compound, symmetry, system, method, remark, result
"freestanding (001)-oriented ZrO2 thin film 6 cation layers thick, cut from the ferroelectric orthorhombic Pca2_1 phase", -, "polar axis c, 1×2 cell, with 2 × (OH⁻ added on the positive face and H⁺ added on the negative face), doped with 2 Sm for Zr and 1 O vacancy per 53 Å² cell, dopants in the outermost cation layer at the polarization's positive face", LDA on r2SCAN+rVV10 geometries, not checked against measurements; includes a lasting rearrangement of the host; sensitive to the arrangement of H, doping-induced shift of the vacuum level at the positive polar face relative to that at the negative polar face -0.23 eV
dissociative step Si2Cl6* → 2 SiCl3* on the Si-terminated NbSi2(10-12) slab precovered to 7.8 Cl nm⁻², -, 1.53 nm² cell, harmonic transition-state theory on RPBE//rev-vdW-DF2, "the surface itself rearranges; the layer rearranges into a lower form than its reference; counts from the reactant's rearranged layer; the top may be too high, as its layer is in a higher form than the reactant's; only an estimate, as no saddle converged; may be too fast, as any rise to the separated fragments isn't counted; the reactant is unbound in this method, so this means little", log10 of the rate constant of the forward reaction in s⁻¹ at 200 °C -46.7; log10 of the rate constant of the forward reaction in s⁻¹ at 300 °C -36.1; log10 of the rate constant of the forward reaction in s⁻¹ at 400 °C -28.6
TiAl, P4/mmm, "interstitial Br, under 1 bar of Br2, if no compound forms", RPBE on rescaled r2SCAN geometries, "not checked against measurements; run without spin, though r2SCAN would give the crystal moments", log10 of the bromine solubility (atoms per host atom) at 100 °C -59.0; log10 of the bromine solubility (atoms per host atom) at 400 °C -35.0; log10 of the bromine solubility (atoms per host atom) at 800 °C -23.8
reactant complex (RC) of the oxidative addition Ni(PF3)3(g) + CH3CH2I(g) → Ni(C2H5)I(PF3)3(g), -, singlet, PW6B95-D3(BJ)//ωB97X-D3(BJ) (ωB97X-V for some structures), not checked against measurements, relative enthalpy ΔH at 298 K (isolated reactants taken as zero) -82.1 kJ mol⁻¹
cleavage of the Mo–O bond by H3PO4 in water for the MoO2(OH)-OMoO2OH cluster model of MoO3, -, "2 further explicit waters, etchant at 1 mol/L, a path on which the metal first binds the new group", LC-ωPBE-D3(BJ)/SMD//B3LYP-D4, "this method missed its lab check; the change with temperature is unreliable; a lower path may exist; the metal has fewer neighbors than in many solids, so may react far more easily than its film; the metal may hold too few waters; ωB97M-V's barriers on metals are below measured ones; forms with a further bridge, which can be much lower, were left out", "log10 k (Eyring, per bond, k in s⁻¹, 80 °C, 1 M etchant) 8.2; log10 k (Eyring, per bond, k in s⁻¹, 160 °C, 1 M etchant) 7.1"
amorphous indium-zinc oxide (1:3 In:Zn), -, "In atom (bonded to 6 O at 2.09 to 2.37 Å), defect-free, quenched sample 6", LAK on r2SCAN geometries, "such values missed their lab check, which had only other elements; a learned potential made the glass; the sign means little, as η is near 1", ¹¹⁵In quadrupolar coupling constant C_Q 225 MHz
a-HfOF2, -, "reaction HfH4* → Hf vacancy + HfH4(g) at a top Hf atom (originally bonded to 6 F), 1.39 nm² cell", r2SCAN+rVV10, not checked against measurements; one site of one small amorphous model, desorption energy (E_des) of the etch product 4.83 eV
an extra Y atom in silicon-rich hydrogenated amorphous silicon nitride (SiN:H) with 13% H, -, "charge +1, mean over cells", r²SCAN, the glass is a bond-switching model, "total magnetization at the starting point of the migration path 0.0 Bohr magnetons; nearest-neighbor distance of Y in the initial state of migration 2.10 Å; deformation energy of the glass, initial site of the hop 5.88 eV"
clean low-quartz SiO2(0001) terminated by siloxane bridges, -, "gain peak (mostly the antisymmetric C-H stretch of CH3 bonded to N; the higher in wavenumber of 2 such) in the infrared difference spectrum (after less before, reacting groups only, field normal to the surface, 20 cm-1 line width) of the step SiMe3(NMe2) → SiMe3* + NMe2*, 1.4 nm² cell", r2SCAN+rVV10, such values missed their lab check in r2SCAN+rVV10; the product may have lower forms, wave number (harmonic) 3137 cm^-1
intermetallic Al2Ca, Fd-3m, reconfigured defect derived from C substituting for Ca, RPBE, not checked against measurements; a host atom left its site as it relaxed, "defect formation energy relative to the lowest-energy C site at the Al-rich limit where a native defect becomes spontaneous 0.37 eV; defect formation energy relative to the lowest-energy C site at the Ca-rich limit where a native defect becomes spontaneous 2.33 eV; E_f − E_f,min for C sites at mid-range chemical potentials 1.35 eV"
CH3OH* → CH2OH* + H* on Mo(110) already carrying 7.1 × 10¹⁴ CO/cm², -, 1.12 nm² cell, harmonic transition-state theory on RPBE//rev-vdW-DF2, any barrier to entering the layer is left out, "log10 of the reactive uptake coefficient at 300 °C, excluding site blocking by the layer -10.1"
SiCl4 + (CH3)2NNH2 → SiCl3NHN(CH3)2 + HCl (gas-phase protonolysis), -, -, transition-state theory with Eckart tunneling on r2SCAN-D4//ωB97X-D3(BJ), the same calculation in ωB97M-V missed its lab check on rates, log10 of the bimolecular rate constant in cm³/(molecule·s) at 100 °C (high-pressure limit) -24.0; log10 of the bimolecular rate constant in cm³/(molecule·s) at 200 °C (high-pressure limit) -22.1; log10 of the bimolecular rate constant in cm³/(molecule·s) at 300 °C (high-pressure limit) -20.9; log10 of the bimolecular rate constant in cm³/(molecule·s) at 400 °C (high-pressure limit) -20.0
H-terminated Ge(100)-(2×1) (one H per dimer atom), -, "band of the rock of CH3 bonded to N (mixed with the rock of CH3 bonded to C; rock of CH2 bonded to C and N; the higher in wavenumber of 2 such; one mode per cell) at the reacting site after the step Ge-H* + Hf(NEtMe)4 → Ge-NEtMe* + HfH(NEtMe)3, 1.3 nm² cell", rev-vdW-DF2, not checked against measurements; the product may have lower forms, IR intensity per cell with the field normal to the surface 0.0 km/mol
bare C54-phase TiSi2(001), -, "surface Ti atom (bonded to 7 Si, and to N of the adsorbate; 0.2 Å above the adsorbate-free surface's top heavy atom) beside intact adsorbed ZrCp(NMe2)3, coverage 0.64 per nm²", r2SCAN on r2SCAN+rVV10 geometries, "the thin slab distorts; the surface is metastable, as it has a lower form; at best metastable, as a reacted form is lower", "Bader atomic charge q(Ti) in the electronic ground state 1.36 e; Q_Bader of Ti (final state, incl. core-hole charge) 0.96 e"
amorphous indium-gallium oxide (1:2 In:Ga), -, "Ga atom (bonded to 4 O; to 5 O without the defect; 3.50 Å from the defect) at an O vacancy (charge +2; the missing O was bonded to 2 In and 1 Ga; nearest metals In at 2.2 Å, In at 2.3 Å, Ga at 2.8 Å, Ga at 3.3 Å and Ga at 3.5 Å)", r²SCAN, "not checked against measurements; a learned potential made the glass; includes a lasting rearrangement of the glass; without the cell's charged background, about 0.2 eV higher per unit of positive charge; with the core hole its sign may differ", "ΔE_B(Ga 1s, initial state) with respect to the pristine-film Ga average -0.34 eV; defect-induced initial-state shift in the Ga 1s binding energy of the same atom -0.39 eV"
(001)-oriented monoclinic HfO2 after surface hydroxylation (7.6 × 10¹⁴ OH/cm² in bridging sites), -, "Cl atom (bonded to Hf of the surface; accepting an H bond from O) of reacted HCl (split into Cl (on Hf) and H (on O)), coverage 0.95 per nm²", PBEsol ΔSCF on r2SCAN+rVV10 geometries, not checked against measurements; other products may be lower, Cl 2p3/2 BE shift (reference: Cl attached to H in HCl vapor) -4.19 eV
vapor-phase oxidative addition of PH3 at the metal center of Ru(dmbd)(CO)2 leading to RuH(dmbd)(PH2)(CO)2, -, "dmbd: 2,3-dimethylbutadiene", PW6B95-D3(BJ)//ωB97X-D3(BJ), the same calculation in ωB97M-V missed its lab check on activation energies; a lower saddle may exist, enthalpy change at 298 K from the separated reactants to the singlet activated complex of step 2 of 2 -34.8 kJ mol⁻¹
indium gallium zinc oxide (InGaZnO4), P2/m, "O–Hf complex (O_i–Hf_In), with its cations ordered, on the In site with 6 O neighbours at a mean 2.19 Å, net spin 0 μB at charge +1 and 1 μB at charge 0, in a metastable form at charge +1", DD-r2SCAN, "a lower electronic state was found; one charge is never the lowest (negative U); such barriers missed their lab check, and real ones can be far lower", classical hole capture barrier at charge 0 from the configuration coordinate diagram 0.00 eV
amorphous indium gallium zinc oxide with an atomic ratio of In:Ga:Zn = 1:4:1, -, "O atom (bonded to 1 In and 2 Ga; 2.74 Å from the defect) at an O vacancy holding one H (charge +1; as H on metal; the missing O was bonded to 3 Ga and 1 Zn; nearest metals Ga at 1.8 Å, Ga at 2.0 Å, Ga at 2.4 Å, Zn at 2.6 Å and Ga at 3.6 Å)", LAK on r2SCAN geometries, such values missed their lab check; a learned potential made the glass, ¹⁷O quadrupolar coupling constant C_Q 3.41 MHz
BAs, F-43m, "(111) surface, 19.3 Å slab, relaxed in the 1×1 cell, cut between atomic planes 2.07 Å apart, with B outermost on one side and As on the other, on the side cut with As outermost, for the B atom 0.60 Å below the outermost atom", r²SCAN, may depend on the slab's thickness, atomic displacement along the outward surface normal from the bulk-truncated position 0.02 Å; displacement parallel to the surface from the ideal bulk site 0.00 Å; q_Bader 0.16 e; nearest B–As separation 2.044 Å; magnetic moment on the atom 0.00 Bohr magnetons
wurtzite GaN, -, "Li–Al complex (LiGa–AlGa), net spin 2 μB at charge 0 and 1 μB at charge -1", r²SCAN, "from an extrapolated curve; such barriers missed their lab check, and real ones can be far lower", "classical hole capture barrier at charge -1 from the configuration coordinate diagram 0.00 eV; ΔE_b for h⁺ capture (Marcus), initial charge state -1 0.00 eV"
"near-interface Ga dangling bond (N3 backbonds) + OH, SiO2 on polar GaN", -, "0.6 Å into the GaN from interface 1, the Ga face, (0001), of GaN against SiO2", HSE06, one site in one model; shallow levels aren't counted; a lower structure may be missing; the passivant also bonds to other atoms, equilibrium defect charge state across the full band gap of GaN 0.00 e
Ge4SeS3, P-1, "As on the S site (AsS), an ordered alloy, on the 2i site with 3 Ge neighbours at a mean 2.44 Å", r2SCAN+rVV10 with HSE06 band edges, a charge may not be stable; this method missed its lab check, (+/−) charge transition level above the VBM 0.11 eV; (+/−) charge transition level below the CBM 1.51 eV
intermetallic CuAl2, I4/mcm, "randomly located boron interstitial defects (B_i), 6.2 per 100 lattice sites", PBEsol, the interstitials may not be on their most stable site, "root-mean-square displacement of atoms from their ideal lattice positions 0.24 Å; maximum principal strain relative to the perfect crystal at equal volume, in any cell, ±2 percentage points 2.5 %; average interstitial–Al coordination number 4.9; average interstitial–Cu coordination number 2.7"